Within HSE06 hybrid DFT, O on N's site beside O on N's site in free-standing monolayer h-BN (remark: depends on the cell's size; not checked against measurements) is found to have a pairing energy (> 0 is attractive) for neutral defects of 2.20 eV. Within rev-vdW-DF2, free-standing 2H-MoS2 monolayer containing Ni_Mo beside V_S (remark: not checked against measurements) is found to have a pairing energy (> 0 is attractive) for neutral defects of 1.92 eV.